Calculated properties

Cd1 Se1 Te1 Zn1 (Pm, #6), phosphorus substitutional on tellurium (PTe) (next to 1 Cd and 3 Zn), 1 in 8 by r²SCAN -> theoretical maximum bandgap in the neighbourhood of the Fermi energy 1.201 eV, theoretical energy of the lowest unoccupied state relative to the highest occupied state 0.000 eV
Ag2ZnI4 (Pmn21), Cd substituting for Zn, 1 in 4 by HSE -> theoretical maximum bandgap in the neighbourhood of the Fermi energy 3.168 eV, theoretical energy of the lowest unoccupied state relative to the highest occupied state 3.168 eV